crystal, symmetry, case, theory, remark, result
beta-Si3N4, -, "Fe interstitial, net spin 3 μB at charge -1 and 2 μB at charge -2, in a metastable form at charge -2", r²SCAN, this method missed its lab check, (-1/-2) charge transition level above the VBM 4.21 eV; (-1/-2) charge transition level below the CBM 0.78 eV
one antimony atom on an unsupported 1T-phase HfSe2 monolayer with one selenium vacancy on the upper side, -, -, RPBE on r2SCAN+rVV10 geometries, the same calculation in r2SCAN+rVV10 missed its lab check; may not be converged, "E_ads at the most favorable site, referenced to the isolated atom, positive for binding 2.37 eV; transition-state energy for penetration relative to the free atom 1.14 eV; lowest-energy-site energy with respect to an adatom on the pristine monolayer -2.33 eV; transition-state energy for passing through the sheet, relative to an adatom on the pristine sheet 1.17 eV"
H-covered Si(001)-2×1, -, "reaction Sn (second layer) + Si (top layer) → Sn (top layer) + Si (second layer) (direct exchange between the top two layers; the two bonded atoms swap places directly, with no adatom or vacancy to help), 2.36 nm² cell", RPBE//r2SCAN+rVV10, not checked against measurements, barrier height 2.69 eV; reverse activation barrier Ea(rev) 2.70 eV; effective energy barrier (largest climb from any state to any later state on the path) 2.69 eV
clean Cu(111), -, "Cr atom (in C5CrO5; bonded to 5 C, and to 2 Cu of the surface) of reacted Cr(CO)6 (split into C5CrO5 (on Cu) and CO (on Cu)), coverage 1.14 per nm²", PBEsol ΔSCF on r2SCAN+rVV10 geometries, "its lab check passed, but had no case like this; its calibration, in a metal, may not carry over; other products may be lower; less sure for a transition metal in a compound", Cr 2p3/2 core-level binding energy relative to EF (calibrated against one experimental peak) 574.31 eV
CNH2* → NH2* + C* on Mo(321), -, -, r2SCAN+rVV10//rev-vdW-DF2, the same calculation in rev-vdW-DF2 missed its lab check, "ETS − EIS, with the adsorbed reactant as initial state 0.90 eV"
hexagonal Ba-Al-Pb compound Ba5Al5Pb, #187, r2SCAN structure, LAK, -, "resistivity–mean free path product for transport along a, constant-λ approximation 45.3 ×10⁻¹⁶ Ω m²; c-axis ρ₀λ figure of merit in the constant-mean-free-path approximation 56.0 ×10⁻¹⁶ Ω m²; resistivity-mean free path product ρλ in the constant-λ approximation (from the orientationally averaged conductivity) 48.4 ×10⁻¹⁶ Ω m²"
low-cristobalite SiO2(101) (NH2 coverage: 4.9 nm⁻²), -, "band of the Si-N stretch of NH bonded to Hf and Si (mixed with the motion of the slab's own bonds; one mode per cell) at the reacting site after the step N-H* + HfCl4 → N-HfCl3* + HCl, 1.6 nm² cell", HSE06-D3(BJ), one of several forms of this termination; the product may have lower forms, mean length of the bonds involved in the stretch 1.692 angstrom
bare C54-phase TiSi2(001), -, "HfCl4 adsorbed on a full inhibitor layer of bis(dimethylamino)dimethylsilane (bound by SiMe2(NMe2)2 → SiC4H12N* + C2H6N*; 1.3 per nm²), less one molecule per cell,, 1.57 nm² cell, gas at 10 Pa", transition-state theory on rev-vdW-DF2//r2SCAN+rVV10, not checked against measurements; its electronic state is in doubt; the slab has a lower form; with estimated vibrations, "log₁₀ of the equilibrium fractional surface coverage of the undissociated molecule at 250 °C, reactions excluded 0.0"
the gas-phase dissociative electron attachment e⁻ + Fe(acac) → Fe + acac⁻, -, acac: acetylacetonato, r2SCAN-D4//ωB97X-D3(BJ), not checked against measurements; a ground state's spin is unsure, 0 K thermochemical threshold energy 1.09 eV
the reaction Al(CH3)Cl2* → Al(CH3)Cl* + Cl* on Co(0001), -, -, harmonic transition-state theory on RPBE//rev-vdW-DF2, an earlier saddle may be higher; a reactant or product has no intact minimum; further bonds break past the saddle, "lg(k_rev/s⁻¹) at 300 °C, site-normalised, unit coverages 10.9"
orthorhombic Na-Au-Sn compound NaAuSn, #62, "r2SCAN structure, axes b < a < c", PBEsol, -, Sharvin conductance per unit area through the (001) plane 0.305 ×10¹⁵ S/m²; Sharvin conductance per unit area through the (100) plane 0.239 ×10¹⁵ S/m²; Sharvin conductance per unit area through the (010) plane 0.359 ×10¹⁵ S/m²; Sharvin conductance per unit area through the (110) plane 0.326 ×10¹⁵ S/m²; Sharvin conductance per unit area through the (101) plane 0.287 ×10¹⁵ S/m²; Sharvin conductance per unit area through the (011) plane 0.349 ×10¹⁵ S/m²
Mn atom adsorbed on free-standing graphene containing a divacancy with 4 N-for-C substitutions around its edge, -, -, r2SCAN+rVV10, "not checked against measurements; the atom falls into the opening, which then holds it; leaving the opening costs more", barrier to cross the sheet from its landing position 0.00 eV